Calculated properties

ordered Mg0.4Hg0.2Zn0.4Te [R3m, #160], R3m atomic arrangement with 25% mixed pairs
functional: SevenNet-l3i5 (machine-learned potential)
relative energy vs. the R3m ordering with 0% heteroatomic pairs: -0.188 meV/atom